DFT results

DFT-r2SCAN run on Fe-Co-Ni compound FeCo₃Ni₃ [P6₃/m], (101̄0) surface plane, 11.3 Å thick finished: computed band-gap energy = 0.00 eV
DFT-r2SCAN run on Mg-Zr-Rh compound MgZr₄Rh₅ [P4/mmm] finished: formation energy from the elements = -0.81 eV/atom
PET-OMat-S (machine-learned potential) run on Mg4LaCePtCu [Amm2] finished: bulk modulus = 53 GPa
r2SCAN+D3(BJ) run on TaSn₂S₃Se₃ [P3m1], neutral antisite Se on the Sn sublattice (site 2 of 2), 36 atoms per supercell finished: avg. 1NN radial relaxation around the defect (+ outward, − inward) = -0.014 Å, largest atomic shift in the host crystal = 0.053 Å
DFT-PBEsol run on strontium calcium germanide (SrCaGe) [F4̄3m] finished: elastic stiffness c44 = 14.37 GPa, ν (Hill average) = 0.255, isotropic aggregate VP = 4.214 km/s, aggregate shear-wave velocity VS = 2.416 km/s, Debye temperature ΘD from the average sound velocity = 248.5 K
rev-vdW-DF2 run on W₃SeS₄Te [Cm] finished: volume = 19.8 A^3/atom
HSEsol run on barium calcium bromide (BaCa₂Br₆) [P3̄1m], (112̄0) surface plane, 11.0 Å thick finished: computed direct gap Eg,dir = 5.441 eV
HISS run on Ti-Mo compound Ti₄Mo [P2₁/m], (100) surface plane, 8.9 Å thick finished: computed band-gap energy = 0.00 eV
DFT-PBEsol run on CsGeO₆I [P312], neutral Li at an interstitial site, vs. pure elements, 27 atoms/cell finished: formation enthalpy = -2.24 eV
DFT-PBEsol run on RhIn2 [I4/mcm] finished: elastic stiffness c33 = 159.8 GPa, elastic stiffness c44 = 46.72 GPa, ν (Hill average) = 0.314, isotropic aggregate VP = 3.981 km/s, aggregate shear-wave velocity VS = 2.072 km/s, Debye temperature ΘD from the average sound velocity = 256.5 K
DFT-HSE06 run on Fe-Zn compound FeZn₂ [Cmcm], (001) surface plane, 12.6 Å thick finished: work function = 4.61 eV
DFT-HSE06 run on Ni-Cu compound Ni₃Cu [Imm2], (100) surface plane, 4.9 Å thick finished: DOS within ~0.2 eV of EF = 0.222 states/eV per atom, spin polarisation near the Fermi level = 12.41 %, largest atomic spin magnetic moment = 0.998 μB